Simulation summary

DFT (r2SCAN) predicts that InSc2Se (P4/nmm) has a net magnetic moment μ of 0.0 Bohr magnetons per atom.